Crystal, System, Functional, Minimum stable charge state [e]
zinc-blende Ge₀.₅Si₀.₅, Si-site Mg, r2SCAN with HSE06 band edges, -2